Computed values

| Crystal | Symmetry | Theory | 11 component of the elastic stiffness tensor in Voigt notation [GPa] | 12 component of the elastic stiffness tensor in Voigt notation [GPa] | 13 component of the elastic stiffness tensor in Voigt notation [GPa] | 22 component of the elastic stiffness tensor in Voigt notation [GPa] | 23 component of the elastic stiffness tensor in Voigt notation [GPa] | 33 component of the elastic stiffness tensor in Voigt notation [GPa] |
|---|---|---|---|---|---|---|---|---|
| Y$_2$Te$_2$S | #72 | r²SCAN+rVV10 | 109 | 51.2 | 34.2 | 132 | 31.1 | 84.1 |